DFT-LDA gives Ni8Sn (space group I4/mmm) (+3% biaxial strain in the (001) plane) (remark: doubtful) a volume of 11.1 Å³/atom. DFT-LDA gives ordered LaOCl0.5I0.5 (space group P4mm) (remark: doubtful: it relaxed to a cell whose proportions differ from the given one's by over 8%) a volume of 21.5 Å³/atom.